Q: What does RPBE give for the N-terminated rock-salt TaN(111) / C54 TiSi2(001) junction (bottom-to-top sequence, commensurate at 7:3 surface unit cells, largest strain 0.3%, close-packed rows of consecutive crystals misoriented by 18°, indexed with a < b < c) (remark: the same calculation in r2SCAN missed its lab check; an idealized interface; a layer is distorted or partly rebuilt; counted to the lower form of the bare face)?
A: The work of adhesion between TaN (bottom) and TiSi2 (top) is 1.03 J/m².

Task: estimate the GGA-PBEsol result for the N-terminated rock-salt TaN(111) / CsCl-type RuAl(110) junction (from bottom to top, interface supercell of 12:8 surface cells, strain no more than 2.2%, close-packed rows 8° off those of the crystal before) (remark: the same calculation in r2SCAN missed its lab check; an idealized interface; a layer is distorted or partly rebuilt; this functional has a lower form; counted to the lower form of the bare face).
Answer: work of adhesion between TaN (bottom) and RuAl (top) 1.62 J/m²

Task: estimate the GGA-PBEsol result for the fcc Cu(111) / L12 Ni3Si(111) junction (ordered bottom → top, 4:1 lateral supercell, strained ≤1.6%, close-packed directions in parallel) (remark: the same calculation in r2SCAN missed its lab check; an idealized interface).
Answer: work of adhesion between lower copper and upper Ni3Si 3.60 J/m²

Q: What does r²SCAN give for the CsCl-type RuAl(110) / 4 atomic planes of rock-salt TiN(001) / CsCl-type RuAl(110) junction (bottom/middle/top, surface cell ratio 7:10:7, ε_max = 0.9%, in-plane rotation of close-packed rows between adjacent crystals 9° (lower interface), 9° (upper interface)) (remark: this method missed its lab check; an idealized interface; it has moments that may be an artifact; a lower structure may exist)?
A: The interfacial work of adhesion between the TiN and the underlying RuAl is 2.17 J/m².